First-principles data

am-InGaZnO4, Ga atom (bonded to 4 O; 3.01 Å from the defect) at an O vacancy (charge 0; the missing O was bonded to 2 In and 2 Zn; nearest metals In at 1.7 Å, Zn at 1.8 Å, In at 2.4 Å, Ga at 3.0 Å and Zn at 3.5 Å) by r2SCAN (remark: such values missed their lab check; a learned potential made the glass; includes a lasting rearrangement of the glass; the sign means little, as η is near 1) => quadrupole interaction constant C_Q of the ⁷¹Ga nucleus 7.4 MHz, asymmetry parameter η of the electric field gradient tensor 0.91